Calculated properties

We ran r2SCAN+rVV10 on Ba₂FeS₃ (#62) and found that its mean phonon frequency (Ba) is 90 cm-1, its mean phonon frequency (Fe) is 167 cm-1 and its mean phonon frequency (S) is 210 cm-1.
When GaAl₂N₃ (#8) (calculated at 600 K) is calculated with r²SCAN, the median free path (heat carriers) is 200 nm, the median speed (heat carriers) is 4.8 km/s and the median lifetime (heat carriers) is 35 ps.
We ran HSE on RbNi(CN)₂Cl (#139) and found that its electronic permittivity is 2.87, its refractive index is 1.69, its birefringence is 0.036, its reflectance below the gap is 0.066 and its electronic polarisability is 12.5 Å³ per formula unit.
We ran r²SCAN on OsAl₂ (#139) and found that its rms displacement at 298 K (Os, c) is 0.054 Å, its rms displacement at 298 K (Os, perpendicular to c) is 0.045 Å, its rms displacement at 298 K (Al, c) is 0.060 Å and its rms displacement at 298 K (Al, perpendicular to c) is 0.065 Å.
We ran r2SCAN+rVV10 on K₈SnSb₄ (#227) and found that its mean on site force constant (K) is 25 N/m, its mean on site force constant (Sn) is 109 N/m and its mean on site force constant (Sb) is 57 N/m.
We ran r²SCAN on Ca₃(BO₃)P (#194) (calculated at 300 K) and found that its lattice thermal conductivity within one 100 nm grain (a) is 2.7 W/(m K), its lattice thermal conductivity within one 100 nm grain (b) is 2.7 W/(m K) and its lattice thermal conductivity within one 100 nm grain (c) is 2.6 W/(m K).
We ran GGA-PBEsol on Mg₃Co₂Ga₇ (#15) and found that its highest phonon energy is 38 meV.
We ran r²SCAN on BiCuPtS₃ (#19) and found that its highest polar longitudinal frequency is 370 cm-1.
We ran r2SCAN with spin–orbit coupling on holes in MgZnO2 (I-42d) and found that its Seebeck coefficient at 900 K (doping 1e+18 per cm³) is 879 μV/K, its Seebeck coefficient at 900 K (doping 1e+19 per cm³) is 681 μV/K, its Seebeck coefficient at 900 K (doping 1e+20 per cm³) is 483 μV/K and its Seebeck coefficient at 900 K (doping 1e+21 per cm³) is 287 μV/K.
When Ca₂Mg₂GeSi (#99) is calculated with r2SCAN with spin–orbit coupling (remark: The undoped crystal's own electrons and holes change the coefficient by 10 μV/K or more up to 10¹⁸ per cm³ at 300 K, up to 10¹⁹ at 600 K and up to 10²⁰ at 900 K, and the second set's often at heavier doping and lower temperature too. Those values hang on the gap, and on giving electrons and holes the same relaxation time. r2SCAN usually makes a gap too narrow. HSE06 gives these bands a gap of 0.45 eV), the undoped Seebeck coefficient (300 K) is 29 μV/K, the undoped Seebeck coefficient (600 K) is 55 μV/K and the undoped Seebeck coefficient (900 K) is 47 μV/K.
We ran r²SCAN on LaBiO₂Te (#107) (calculated at 300 K) and found that its lattice thermal conductivity within one 100 nm grain (a) is 2.2 W/(m K), its lattice thermal conductivity within one 100 nm grain (b) is 2.2 W/(m K) and its lattice thermal conductivity within one 100 nm grain (c) is 0.61 W/(m K).
We ran r2SCAN with spin–orbit coupling on alpha-cadmium diphosphide and found that its undoped conductivity over relaxation time (900 K) is 0.00051 ×10¹⁸ per Ω m s.